* baddeleyite (ZrO<sub>2</sub>), Ge substituting for Zr (Ge<sub>Zr</sub>), total spin moment of 0 μB in the 0 charge state and 1 μB in the -1 charge state: HSE06 hybrid DFT (remark: one charge is never the lowest (negative U); the host also self-traps holes; such values missed their lab check) emission FWHM at 0 K for hole capture in charge state -1 0.49 eV
* (B, F) co-doped anatase TiO<sub>2</sub> (1 B_Ti + 1 F_O in 8 f.u.), energetically most favorable arrangement found, stress-free cell (P1), referred to ideal anatase axes with a ≤ b, mechanically clamped single-domain response at 0 K: DFT (PBEsol) (remark: the same calculation in r2SCAN+rVV10 missed its lab check; the cell is polar, so this may be a frozen ferroelectric's response) effective k value along a over ±1 MV/cm 51.2, field-induced polarization along a at 1 MV/cm (stiffer sense) 4.36 μC/cm², energy storage density at 1 MV/cm along the a axis, in the stiffer sense 2.15 J/cm³, induced polarization along the a axis at 1 MV/cm for the softer field polarity 4.53 μC/cm², dielectric energy density under 1 MV/cm applied in the more polarizable sense along a 2.26 J/cm³
* CH<sub>3</sub>N(CH<sub>2</sub>)CH<sub>2</sub> adsorbed on the Ni(111) surface: rev-vdW-DF2 (remark: this method missed its lab check) formation energy relative to CH<sub>4</sub>(g), NH<sub>3</sub>(g) and H<sub>2</sub>(g) 2.52 eV
* C16 Zr<sub>2</sub>Ni (I4/mcm), DFT-r2SCAN optimised crystal structure: DFT (PBEsol) ρλ along the a axis at constant λ 12.8 ×10⁻¹⁶ Ω m², ρ₀λ product along c (constant mean free path approximation) 15.2 ×10⁻¹⁶ Ω m², product of bulk resistivity and electron mean free path ρ<sub>0λ</sub> (constant λ, conductivity averaged over directions) 13.5 ×10⁻¹⁶ Ω m²
* aqueous oxidation of the Si-Si bond of SiH2(SiH3)-SiH3 (a cluster model of silicon) by H2O2 with F⁻, stepwise oxidation mechanism, with 3 additional explicit waters, etchant as a preformed complex at 1 M: LC-ωPBE-D3(BJ)/SMD//B3LYP-D4 (remark: this method missed its lab check) maximum Gibbs energy rise from the reactants or any minimum to a later transition state at 25 °C 129.8 kJ mol⁻¹, log₁₀(k<sub>TST</sub>/s⁻¹) per bond (25 °C, [preassociated etchant] = 1 M) -10.0
* polar orthorhombic (Pca21) HfO2 with Y on 6.25% of the cation sites and compensating vacancies on 1.56% of the O sites, with the dopants filling adjacent cation planes in turn, normal to the polar phase's b axis, stress-free, Hf30Y2O63 cell, uniform polarization reversal with the polar and spacer layers swapping roles: DFT (PBEsol) (remark: not checked against measurements) reaction energy of polarization switching, E<sub>final</sub> − E<sub>initial</sub>, without dopant rearrangement 9.1 meV per formula unit, c-axis spontaneous polarization, half the polarization change on switching 49.9 μC/cm²
* a-Si<sub>3</sub>N<sub>4</sub> with 4.3 NH<sub>2</sub>/nm² and 4.3 NH/nm², reaction [CHO2]* + MoO2Cl2 → Cl* + [CHO2]MoO2Cl at a full inhibitor layer of HCOOH (bound by HCOOH + NH2* → CHO2* + NH3; 4.3 per nm²), less one molecule per cell,, surface cell area 1.16 nm², p = 10 Pa: transition-state theory on r²SCAN+rVV10 (remark: not checked against measurements; an unconfirmed saddle; its edge-sharing tetrahedra may be unusually reactive; one patch of a glass that a learned potential made; the separated products may be too high; the slab has a lower form; with estimated vibrations) log10(net TOF / s⁻¹) at 250 °C, without competing reactions -5.8, log10(net TOF / s⁻¹) at 400 °C, without competing reactions -4.4, log10(net TOF / s⁻¹) at 550 °C, without competing reactions -3.6
* unsupported (011) nanosheet comprising 8 cationic layers of orthorhombic Pca21-HfO<sub>2</sub>, polar direction c, strained -1.5% along both in-plane directions, compensating ions added per 36 Å² cell: 1 OH⁻ on the positive side, 1 H⁺ on the negative side: HSE06 on r²SCAN+rVV10 geometries (remark: this method missed its lab check; sensitive to the arrangement of H; the k-mesh can miss a band edge) IE from the bulk valence band edge (P⁺ face) 8.15 eV, bulk-based ionization potential (IP) of the negative polar face 7.04 eV
* gas-phase ion-pair formation e⁻ + MoCpMe2 → MoMe2⁺ + Cp⁻ + e⁻: PBE0-D3(BJ)//ωB97X-D3(BJ) (remark: not checked against measurements; a ground state's spin is unsure) thermodynamic energy threshold E<sub>thr</sub> at 0 K 8.85 eV
* monoclinic Ga1 In1 O4 Zn1 (P2/m), Ga monovacancy neighboring an O monovacancy (V<sub>Ga</sub>–V<sub>O</sub>), cations ordered, O site, first shell of 2 Ga + 2 Zn with mean distance 2.03 Å, m<sub>tot</sub> = 1 μB at q = +2 and 2 μB at q = +1, metastable (not lowest-energy) state at q = +1: r²SCAN + one-dimensional multiphonon theory with HSE06 coupling (remark: one charge is never the lowest (negative U); a lower electronic state was found; one charge would lose its carrier to a band; such values missed their lab check badly, and real capture can be far faster) direct MPE hole capture cross section at 300 K (initial charge +1) 9.9e-22 cm²
* monoclinic (P21/c) HfO2 with Ce on 9.38% of the cation sites, stress-free, one quasi-random Hf29Ce3O64 cell: HSE06 on r²SCAN+rVV10 geometries (remark: not checked against measurements) calculated VBM–CBM gap (counting any defect levels) 4.06 eV
* 4H-SiC (P63mc), Li on C's site, 4H polytype, quasi-cubic (k) C site, charge -1, Li relaxed off the site, like an interstitial beside a vacancy, no free-carrier scattering, averaged over directions: PBEsol (partly with r²SCAN force constants) + T-matrix and Boltzmann transport (remark: the same calculation in r2SCAN missed its lab check on dopants that give free carriers; the defect's scattering is probably a little low; from a small supercell, whose images affect the defect strongly) threshold defect concentration (10% decrease in lattice thermal conductivity κ<sub>lat</sub>, 300 K) 4.2e+18 cm^-3, threshold defect concentration (50% decrease in lattice thermal conductivity κ<sub>lat</sub>, 300 K) 6.3e+19 cm^-3
* gas-phase reaction TaI5 + H2 → TaHI4 + HI: r²SCAN-D4//PBE0-D3(BJ) (remark: not checked against measurements; the saddle lies below the separated products) one-step activation enthalpy at 298 K relative to the separated reactants 82.2 kJ mol⁻¹
* reaction Ti(CH3CH(CH3)O)(NH3)* → Ti(CH3CH(CH3)O)(NH2)* + H* on N/Ti-terminated TiN(100): rev-vdW-DF2 (remark: this method puts whole depositions too far uphill) reaction energy for separately adsorbed reactants and products -0.84 eV
* surface reaction Mo(NH<sub>2</sub>)(OH)(ads) → Mo(NH<sub>2</sub>)(ads) + OH(ads) on Mo/N-terminated β-Mo<sub>2</sub>N(001): RPBE//rev-vdW-DF2 (remark: the program warned about an electronic state) energy barrier for the surface reaction from the adsorbed initial state 1.58 eV
* isolated neutral Ti–As atom pair, lowest-lying state found, rV(r)/(Z_1Z_2) in atomic units: scalar-relativistic r²SCAN (remark: not checked against measurements) Coulomb screening factor for atoms 0.25 Å apart 0.188, Coulomb screening factor for atoms 0.3 Å apart 0.147, Coulomb screening factor for atoms 0.35 Å apart 0.118, Coulomb screening factor for atoms 0.4 Å apart 0.0959, Coulomb screening factor for atoms 0.45 Å apart 0.0754, Coulomb screening factor for atoms 0.5 Å apart 0.0597
* solution-phase reaction CH<sub>3</sub>C(O)OOH + SiH(SiH<sub>3</sub>)<sub>2</sub>(OSiH<sub>3</sub>) → CH<sub>3</sub>COOH + Si(OH)(SiH<sub>3</sub>)<sub>2</sub>(OSiH<sub>3</sub>) (solvent: water), 1 M in pure H2O, no dissociation, no explicit solvent waters: ωB97M-V/SMD//B3LYP-D4 (remark: checked against only a few measurements) free energy of reaction ΔG<sub>r</sub> (T = 25 °C) -434.4 kJ mol⁻¹, change in electronic energy on reaction -443.2 kJ mol⁻¹
* S at a subsurface interstitial site of Rh(111), areal sulfur concentration 1.8 nm⁻², lowest-energy configuration with the atom in the first 2.15 Å below the surface: r²SCAN+rVV10 on rescaled rev-vdW-DF2 geometries (remark: the same calculation in rev-vdW-DF2 missed its lab check on pure metals; the slab may have a lower magnetic state; a host atom moved far off its site) E<sub>abs</sub> (S reference: H<sub>2</sub>S(g) − H<sub>2</sub>(g), exothermic if < 0) -0.01 eV, ΔE vs. S(ads) 2.50 eV
* Al-doped rutile TiO<sub>2</sub> with 2 Al replacing Ti and 1 O vacancy per 8 formula units, (110)-oriented film constrained to the IrO<sub>2</sub> lattice, most stable arrangement tested, Cm phase, ideal rutile frame with a ≤ b, single-domain state at fixed strain and 0 K: r²SCAN+rVV10 with PBEsol's Born charges and ε∞ (remark: this method missed its lab check; the cell is polar, so this may be a frozen ferroelectric's response; undoped rutile TiO2 comes out much too soft) Tr(ε<sub>static</sub>)/3 35.7, total (electronic + ionic) out-of-plane dielectric constant 31.4, static dielectric constant along a 34.6, static ε<sub>r</sub> along b 34.6, ε<sub>c</sub>(0) 37.9
* amorphous Ga-Zn oxide (Ga:Zn = 1:5), Ga atom (neighbours O at 1.83, 1.84, 1.84 and 1.89 Å; nearest metal Zn at 2.96 Å), defect-free, quenched sample 2: LAK ΔSCF on r²SCAN geometries (remark: not checked against measurements; a learned potential made the glass) gallium 2p core-level binding energy minus its mean value in the film without defects -0.19 eV
* short-circuited SrRuO<sub>3</sub>/BaTiO<sub>3</sub>/SrRuO<sub>3</sub> (001) capacitor with a tetragonal P4mm film and RuO<sub>2</sub>-terminated electrodes, monodomain ferroelectric of 21 cation planes with BaO terminations, cubic-perovskite-type SrRuO<sub>3</sub> epitaxially strained to it, atomically sharp interfaces: PBEsol on r²SCAN+rVV10 geometries (remark: the same calculation in HSE06 missed its lab check; sensitive to spin; a band edge is near the Fermi level in r2SCAN+rVV10, so carriers may spill into the film) Φ<sub>n</sub> (P pointing away from the interface) 0.82 eV, electron SBH at the interface on the head side of the polarization vector 0.05 eV, Schottky barrier for holes Φ<sub>Bp</sub> (P away from the contact) 0.99 eV, p-type SBH (polarization into the interface) 1.76 eV
* CsCl-type YTl (Pm-3m), DFT-r2SCAN optimised crystal structure: DFT (PBEsol) ρ₀ × λ, isotropic constant electron mean free path 18.6 ×10⁻¹⁶ Ω m²
* SiI<sub>3</sub>CH<sub>2</sub>CHCH<sub>2</sub>* → CH<sub>2</sub>CHCH<sub>2</sub>* + SiI<sub>3</sub>* reaction on silicon-terminated MnP-type RhSi(011) (axes b < a < c): harmonic transition-state theory on RPBE//rev-vdW-DF2 (remark: a reactant or product has no intact minimum) log10(k<sub>1</sub>/s⁻¹), forward step, T = 200 °C 3.5, log10(k<sub>1</sub>/s⁻¹), forward step, T = 300 °C 5.4, log10(k<sub>1</sub>/s⁻¹), forward step, T = 400 °C 6.7, log10 of the reactive sticking coefficient at 300 °C -15.0
* β-Ga<sub>2</sub>O<sub>3</sub>:H (C2/m, [H] = 6.3×10²⁰ cm⁻³, on 1.11% of O sites), neutral impurity under periodic boundary conditions, site surrounded by 3 Ga (1 being tetrahedral), site-symmetry group m (C<sub>s</sub>), cell held at the undoped r2SCAN lattice, without spin-orbit coupling: TASK on r²SCAN geometries (remark: not checked against measurements; another form is close in energy, and other methods may prefer it) Fermi energy E<sub>F</sub> above the conduction-band minimum (CBM) 0.725 eV